Simulation summary

| Compound | Symmetry | Case | Functional | Remark | Result |
|---|---|---|---|---|---|
| Cu5In | P-62m | Pb substituting for In (Pb_In), sublattice concentration 1/6 | HISS | - | density of states within about 0.4 eV of the Fermi energy 0.233 states/eV per atom |
| Sr2Ca3LaTe6 | C2/m | K substituting for Sr (K_Sr), sublattice concentration 1/6 | vdW-DF2 | - | density of states within about 0.4 eV of the Fermi energy 0.451 states/eV per atom |
| V6RhPt | Pm-3 | Co substituting for Rh (Co_Rh), sublattice concentration 1/4 | vdW-DF-cx | - | density of states within about 0.4 eV of the Fermi energy 1.174 states/eV per atom |
| Sr3NiAg | P-1 | neutral B interstitial, 30-atom cell | r2SCAN | - | density of states within about 0.4 eV of the Fermi energy 0.756 states/eV per atom |
| TiSn2PtSe8 | P1 | neutral Sn vacancy defect (Vac_Sn) (site 2 of 2), 24-atom host supercell | vdW-DF2 | - | density of states within about 0.4 eV of the Fermi energy 0.297 states/eV per atom |
| Co2Ni3Cu | P4/mmm | - | MS0 | - | density of states within about 0.4 eV of the Fermi energy 0.814 states/eV per atom; spin polarisation of the electronic states near the Fermi level -62.73 %; highest spin magnetic moment among all atomic sites 1.982 μ_B |
| tetramanganese nitride (Mn4N) | Pm-3m | Bi substituting for Mn (Bi_Mn) (12-fold site), doped with 12.5% bismuth | r2SCAN | - | density of states within about 0.4 eV of the Fermi energy 0.597 states/eV per atom; spin polarisation of the electronic states near the Fermi level -2.83 %; M_tot per cell 20.88 μ_B; highest spin magnetic moment among all atomic sites 3.438 μ_B |
| Nb4Cu3 | Cmmm | - | HSE06 | - | density of states within about 0.4 eV of the Fermi energy 0.693 states/eV per atom |
| MgNi2Si2 | I4/mmm | In substituting for Si, 1 in 10 | TM | - | density of states within about 0.4 eV of the Fermi energy 0.490 states/eV per atom |
| Pt5Ni3Ge7Si | Pm | As substituting for Ge (As_Ge) (site 7 of 7), sublattice concentration 1/21 | optB88-vdW | - | density of states within about 0.4 eV of the Fermi energy 0.332 states/eV per atom |
| LaY5As6 | C2/m | - | PBEsol | - | density of states within about 0.4 eV of the Fermi energy 0.139 states/eV per atom |
| Mo7Cr | R-3m | - | HSE06 | - | density of states within about 0.4 eV of the Fermi energy 0.479 states/eV per atom |
| CaZrIr4Si4 | P4/mmm | Pt substituting for Ir (Pt_Ir), sublattice concentration 1/12 | PBEsol | - | density of states within about 0.4 eV of the Fermi energy 0.311 states/eV per atom |
| Ca5Ge3 | I4/mcm | - | HSE06 | doubtful: the average over energy may be far from the value at the Fermi level itself, and can even change the other way | density of states within about 0.4 eV of the Fermi energy 0.382 states/eV per atom |
| Mg6Sb2N | Fm-3m | - | LAK | - | density of states within about 0.4 eV of the Fermi energy 0.416 states/eV per atom |
| ScZrNi2 | Fm-3m | - | HSE06 | - | density of states within about 0.4 eV of the Fermi energy 0.578 states/eV per atom |
| BaMg3Ga2 | P-1 | neutral Mg vacancy defect (Vac_Mg) (next to 4 Ga and 5 Mg), 36-atom host supercell | PBEsol | - | density of states within about 0.4 eV of the Fermi energy 0.535 states/eV per atom |
| α-titanium | - | - | LAK | - | density of states within about 0.4 eV of the Fermi energy 1.079 states/eV per atom |
| TaWN2 | Cmc21 | Bi substituting for Ta (Bi_Ta), sublattice concentration 1/8 | HSE06 | doubtful: the cell isn't fully relaxed | density of states within about 0.4 eV of the Fermi energy 0.294 states/eV per atom |
| tetragonal yttrium dicarbide | - | Ba substituting for Y (Ba_Y), sublattice concentration 1/8 | r2SCAN | - | density of states within about 0.4 eV of the Fermi energy 0.254 states/eV per atom |
| Ta7Mo | P4/mmm | Re substituting for Mo (Re_Mo), sublattice concentration 1/4 | PBEsol | - | density of states within about 0.4 eV of the Fermi energy 1.148 states/eV per atom |
| Fe6Co2PdNi3 | P2/m | - | LDA | - | density of states within about 0.4 eV of the Fermi energy 1.303 states/eV per atom; spin polarisation of the electronic states near the Fermi level -3.24 %; highest spin magnetic moment among all atomic sites 2.436 μ_B |
| YSi3 | I4/mmm | V substituting for Y (site 2 of 2), 1 in 8 | LDA | - | density of states within about 0.4 eV of the Fermi energy 0.443 states/eV per atom; spin polarisation of the electronic states near the Fermi level 0.81 %; highest spin magnetic moment among all atomic sites 0.332 μ_B |
| LaRhAl4Si2 | P4/mmm | Zn substituting for Al (Zn_Al), sublattice concentration 1/16 | SOGGA11 | - | density of states within about 0.4 eV of the Fermi energy 0.316 states/eV per atom |